compound & method & r(Al···F) of the scissile bond in the transition structure [Å] & magnitude of the TS imaginary frequency with the slab atoms held fixed [cm^-1] & q_ads(TS), net Bader charge [e] & ΔZPE‡ (forward) [eV] \\
\hline
decomposition of chemisorbed or physisorbed Al(CH₃)F to surface-bound Al(CH₃) and F on Al/Ir-terminated IrAl(110) & rev-vdW-DF2 & 2.50 & 147 & 0.34 & -0.02 \\